Crystal, System, Theory, Remark, "S 2p3/2 BE (vs. E_vac of the adsorbate-free surface, one-point calibration to experiment) [eV]", ΔBE(S 2p3/2) vs. the substrate peak [eV]
"cubic (zinc-blende) ZnS(110) with a 1:1 H2S:top-layer Zn ratio, one third of the H2S split to SH + H", "surface S atom (bonded to H and Zn, and to In of the adsorbate; donating an H bond to S; 0.1 Å below the adsorbate-free surface's top heavy atom; one of 2 alike) beside the adsorbed product of the step S-H* + InMe3 → S-InMe2* + CH4, surface concentration Γ = 0.82 nm⁻²", HSE06 ΔSCF on r2SCAN+rVV10 geometries, "its lab check passed, but had no case like this; the surface is metastable, as it has a lower form; the product may have lower forms", 167.08, 0.72